Task: estimate the r2SCAN result for the (10-11) surface of Li5In4 (P-3m1) (ending in Li over In, Li and In).
Answer: surface relaxation Δz of the outer Li atoms (relative to the slab center, outward positive) 0.20 Å